{"formula": "[Ti(NO3)(OH)(H2O)4]²⁺ complex in water", "case": "pentagonal bipyramidal, singlet, ligand bound by 2 O; ligand, in any protonation state: nitrate", "xc": "B3LYP-D4/C-PCM with no outer waters", "distance from the titanium center to the ligand's closest coordinating oxygen [Å]": 2.128, "longest bond length from Ti to the ligand's O [Å]": 2.134, "Ti–O(hydroxo) bond length [Å]": 1.717, "min. Ti–water bond length [Å]": 2.079, "maximum Ti–O(water) bond length [Å]": 2.092}